DFT results

Within RPBE//rev-vdW-DF2, the elementary step Rh(CH₂CHCH₂)(CO)₂* → Rh(CO)₂* + CH₂CHCH₂* on Rh(211) in the presence of 1.9 preadsorbed CH₂CHCH₂ per nm² (surface cell area 1.07 nm²) (remark: the layer rearranges into a higher form than its reference, and a lower one may exist; the clean surface was searched harder than the layer; the clean surface's value is doubtful) is found to have an energy of the transition state less that on the clean surface, both relative to the gas of 1.61 eV.
Within rev-vdW-DF2, the reaction Ru(acac)2(CO)2* → Ru(CH3C(O)CHC(CH2)O)(acac)(CO)2* + H* on Ru(10-15) precovered with 1.2 acac per nm² (1.69 nm² cell, acac: acetylacetonate) (remark: this method missed its lab check on clean surfaces' barriers; it binds differently on the clean surface) is found to have an energy of the transition state less that on the clean surface, both relative to the gas of 0.31 eV.
the reaction Mo((CH3)3CN)2(N(CH3)2)2* → Mo((CH3)3CN)2(N(CH3)2)* + N(CH3)2* on Mo(321) precovered with 3.0 N(CH3)2 per nm² (1.67 nm² cell) was studied in rev-vdW-DF2 (remark: this method missed its lab check on clean surfaces' barriers; it binds differently on the clean surface), where its energy of the transition state less that on the clean surface, both relative to the gas equals 4.85 eV.
Within r²SCAN+rVV10//rev-vdW-DF2, H₂O₂* → OOH* + H* on acac-precovered Ir(111) (3.1 acac/nm²) (1.61 nm² cell, acac: acetylacetonate) (remark: the same calculation in rev-vdW-DF2 missed its lab check on clean surfaces' barriers; the layer has a lower arrangement that the search missed; the search may have missed a lower arrangement of the layer; it binds differently on the clean surface; the clean surface's cell may differ in width) is found to have an energy of the transition state less that on the clean surface, both relative to the gas of 0.08 eV.